Simulation summary

## phosphosilicate glass (PSG) with P:Si = 1:8 (Si32P4O74 model), reaction P-O + HCl → P-Cl + H-O of one molecule with one P-O bond, one 1.6 Å bond in a 133° P–O–P bridge, selected for low TS energy, attacked P center bearing 4 O, leaving O shared by 2 P, evaluated prior to the molecule's arrival
r2SCAN+rVV10 results
remark: the glass is a bond-switching model
Bader charge of the attacked P: 3.76 e
Bader charge of the leaving O: -1.57 e